Calculated properties

Task: estimate the ωB97M-V/SMD//B3LYP-D4 result for TS2 of the aqueous In(OH)<sub>2</sub>(H<sub>2</sub>O)-OIn(OH)<sub>2</sub>(H<sub>2</sub>O) + Cl⁻ reaction (In–O cleavage, cluster model of In<sub>2</sub>O<sub>3</sub>) (3 further explicit waters, etchant at 1 mol/L, a path on which the metal first binds the new group; at this point: In-O breaks).
Answer: In-O Wiberg bond order (bond to the leaving group) 0.09, intrinsic atomic orbital charge on the central In 1.44 e and intrinsic atomic orbital charge on the leaving O -0.90 e

Q: What does ωB97M-V/SMD//B3LYP-D4 give for the first intermediate in the aqueous cleavage of the In-O bond of In(OH)2(H2O)-OSi(OH)3 (a cluster model of a silicate of In) by F⁻ (3 further explicit waters, etchant at 1 mol/L, a path on which the metal first binds the new group; at this point: with the bond whole and a new group other than water on the metal)?
A: The In-O Wiberg bond order (bond to the leaving group) is 0.43, the intrinsic atomic orbital charge on the central In is 1.60 e, the intrinsic atomic orbital charge on the leaving O is -1.07 e and the In-F Wiberg bond order (new bond) is 0.35.

Task: estimate the ωB97M-V/SMD//B3LYP-D4 result for the first transition state in the aqueous cleavage of the In-O bond of In(OH)2(H2O)-OIn(OH)2(H2O) (a cluster model of In2O3) by F⁻ (3 further explicit waters, etchant at 1 mol/L, a path on which the metal first binds the new group; at this point: In-F forms).
Answer: In-O Wiberg bond order (bond to the leaving group) 0.43, intrinsic atomic orbital charge on the central In 1.62 e, intrinsic atomic orbital charge on the leaving O -0.92 e and In-F Wiberg bond order (forming bond) 0.09

Task: estimate the ωB97M-V/SMD//B3LYP-D4 result for the first intermediate in the aqueous cleavage of the In-O bond of [In(OH)3-OSi(OH)3]⁻ (a cluster model of a silicate of In) by HF with H3O⁺ (3 further explicit waters, etchant at 1 mol/L, its parts already together, a path on which the metal first binds the new group; at this point: with the bond whole and a new group other than water on the metal).
Answer: In-O Wiberg bond order (bond to the leaving group) 0.41, intrinsic atomic orbital charge on the central In 1.60 e, intrinsic atomic orbital charge on the leaving O -1.06 e and In-F Wiberg bond order (new bond) 0.44

Task: estimate the ωB97M-V/SMD//B3LYP-D4 result for the first transition state in the aqueous cleavage of the In-O bond of In(OH)2(H2O)-OIn(OH)2(H2O) (a cluster model of In2O3) by NH2OH (by its O) (3 further explicit waters, etchant at 1 mol/L, a path on which the metal first binds the new group; at this point: In-O forms).
Answer: In-O Wiberg bond order (bond to the leaving group) 0.41, intrinsic atomic orbital charge on the central In 1.62 e, intrinsic atomic orbital charge on the leaving O -0.88 e and In-O Wiberg bond order (forming bond) 0.08